{"formula": "Ti3TaS2Te5Se", "sg": "#6", "xc": "r2SCAN+D3(BJ)", "volume [Å³ per atom]": 25.0}
{"formula": "Li2BaAsP", "sg": "#42", "xc": "r2SCAN-L", "volume [Å³ per atom]": 20.7}